Simulation summary

crystal & space group & system & method & remark & result \\
\hline
B1 MgO & - & interstitial H atom, charge 0, spin 1/2, about Td symmetry, nucleus: H with 4 Mg at 1.86 to 1.87 Å and 4 O at 1.92 to 1.93 Å, part of the defect and with the most spin & hybrid DFT (HSE06) & this charge is never the stable one & ¹H isotropic hyperfine coupling constant 1211 MHz; T(¹H) (A∥ = A_iso + 2T) 0.00 MHz; local spin population from Voronoi analysis 0.508 electrons; l = 0 projected spin population in the atom's PAW sphere 0.310 electrons; local p-channel spin population (PAW-sphere projection) 0.001 electrons \\
alpha-Al2O3 & R-3c, rhombohedral & complex formed by a F atom occupying an O lattice site and an interstitial H atom, charge -1, spin 1/2, about C1 symmetry, nucleus: H with 1 Al at 1.58 Å, part of the defect, 2.17 Å from the atom with the most spin & r2SCAN on HSE06 geometries & this charge is never the stable one & ¹H isotropic hyperfine coupling constant 52.1 MHz; T(¹H) (A∥ = A_iso + 2T) 14.6 MHz; local spin population from Voronoi analysis 0.139 electrons \\
hafnon (HfO4Si) & - & complex formed by a N atom occupying an O lattice site and an interstitial H atom, charge +1, spin 1/2, about C1 symmetry, nucleus: H with 1 N at 1.03 Å and 1 Hf at 2.55 Å, part of the defect, 1.03 Å from the atom with the most spin & r2SCAN on HSE06 geometries & this charge is never the stable one & ¹H isotropic hyperfine coupling constant -46.6 MHz; T(¹H) (A∥ = A_iso + 2T) 25.0 MHz; local spin population from Voronoi analysis 0.028 electrons \\
rutile O2Sn & P42/mnm, tetragonal & complex formed by a missing Sn atom and an interstitial H atom, charge -2, spin 1/2, about C1 symmetry, nucleus: H with 1 O at 0.98 Å, part of the defect, 3.44 Å from the atom with the most spin & PBEsol on HSE06 geometries & - & ¹H isotropic hyperfine coupling constant -0.02 MHz; T(¹H) (A∥ = A_iso + 2T) 1.28 MHz; local spin population from Voronoi analysis 0.000 electrons \\